At the DFT (r2SCAN) level, CaF2 (space group Fm-3m) (fluorite-type structure, in tension along [100], other stresses relaxed) (remark: past the first instability in r2SCAN) shows an ε_trans (⊥ load, ⊥ [010]) at ε_axial = +12.5% of -2.1 %, an ε_trans (⊥ load, ⊥ [010]) at ε_axial = +15% of -2.4 %, an ε_trans (⊥ load, ⊥ [010]) at ε_axial = +17.5% of -2.6 %, an ε_trans (⊥ load, ⊥ [010]) at ε_axial = +20% of -2.7 %, an ε_trans (⊥ load, ⊥ [010]) at ε_axial = +22.5% of -2.8 % and an ε_trans (⊥ load, ⊥ [010]) at ε_axial = +25% of -2.8 %.
According to PBEsol ΔSCF on r2SCAN+rVV10 geometries, a surface O atom (bonded to Zn, In and Ga; 2.3 Å below the adsorbate-free surface's top heavy atom) beside intact adsorbed SiMe3(NHSiMe3) on clean amorphous InGaZnO4 (coverage 0.86 per nm²) (remark: its lab check passed, but had no case like this; one small patch, and a learned potential made the glass; a bond of the surface opens) has an O 1s binding energy (referenced to the vacuum level of the adsorbate-free surface, calibrated to one measured line) of 536.35 eV and an O 1s chemical shift referenced to the substrate's own O 1s line of 0.26 eV.